First-principles data

When trigonal RuAgCs2Cl6 (P-3m1, trigonal) is calculated with r²SCAN+rVV10, the electron mass (in the ab plane) is 2.8 m_e and the electron mass (along c) is 1.7 m_e.